1. 1T'-TaTe$_2$: r2SCAN+rVV10 mean surface energy of the equilibrium morphology 0.38 J/m², fractional area of the dominant set of symmetry-equivalent faces on the Wulff polyhedron 47 %, equilibrium crystal shape (ECS) flatness 2.38, elongation of the Wulff shape 1.03, ECS sphericity 0.79, energy of formation of a 5 nm nanocrystal -0.330 eV atom⁻¹
2. monoclinic NaAlSe$_2$ in C2/c, no. 15: hybrid DFT (HSE06) calculated band gap 3.42 eV
3. orthorhombic In$_3$SbSe$_3$(011) surface in Pnma, no. 62: r2SCAN+rVV10 surface formation energy 0.58 J/m²
4. monoclinic BaPbSnTeSe$_2$ in Cm, no. 8: r2SCAN+rVV10 calculated smallest direct gap 1.03 eV
5. rhombohedral Sr$_3$Zn$_2$As$_2$Se$_2$ in R$\bar{3}$m, no. 166: hybrid DFT (HSE06) calculated smallest direct gap 1.28 eV, calculated band gap including spin-orbit coupling 1.17 eV
6. trigonal CaHf$_2$N$_3$ in P$\bar{3}$m1, no. 164: DFT (r2SCAN) crystal density 9.75 g/cm³, E$_{compound}$ − E$_{competing}$ phases -10 meV per atom, cohesive energy (E$_{coh}$) 6.72 eV atom⁻¹, DOS at the Fermi level 0.17 per eV per atom
7. hexagonal Ti$_2$MoB$_6$ in P6/mmm, no. 191: DFT (r2SCAN) volume per atom 8.5 A^3/atom
8. triclinic ZrW$_2$O$_8$ in P$\bar{1}$, no. 2: r2SCAN+rVV10 E$_f$ -2.64 eV atom⁻¹